[PBEsol] Al diffusion along the coincidence interface of Ru(0001) with Ta-terminated WC-type TaN(0001), domain-matched at 16:13 surface unit cells, 13.9° twist, TaN carrying strains of 2.2% and 2.2% (remark: the same calculation in r2SCAN missed its lab check; an idealized interface): migration barrier of the pair of substitutional Al and a vacancy on Ru sites (along [2-1-10]) = 2.50 eV, migration barrier of the pair of substitutional Al and a vacancy on Ru sites (along [01-10]) = 2.50 eV
[DD-PBE0 on HSE06 geometries] β-Ga2O3 (C2/m), C on O's site next to C on O's site, charge +1, spin 1/2, on the O site with 3 Ga at a mean 1.91 Å and the O site with 3 Ga at a mean 1.91 Å, about Ci symmetry, nucleus: O with 3 Ga at 1.81 to 1.95 Å, 3.36 Å from the atom with the most spin, mean of 2 alike: isotropic ¹⁷O hyperfine coupling a = -8.57 MHz, axial ¹⁷O hyperfine coupling b (A∥ = a + 2b) = -2.80 MHz, quadrupole coupling eQVzz/h of ¹⁷O = 6.75 MHz, net spin on the atom (in its Voronoi cell) = 0.015 electrons
[rev-vdW-DF2//r2SCAN+rVV10] rutile SnO2(110) fluorinated to a coverage of 9.3 F atoms/nm², reaction Sn(HCOO)2* + F* + HCOOH(g) → Sn(HCOO)3* + HF(g) at a top Sn atom (originally bonded to 5 O and 1 F), periodic surface cell, 1.29 nm² in area (remark: not checked against measurements; a state may be metastable; sensitive to the slab's thickness): reaction energy of the ligand's uptake = 0.05 eV
[RPBE on r2SCAN geometries] CoSi2 (Fm-3m), vacancy-mediated migration of bismuth, substituting for Si, as a complex with a vacant Si site (remark: the same calculation in r2SCAN missed its lab check): activation energy of diffusion at a fixed vacancy concentration = 0.38 eV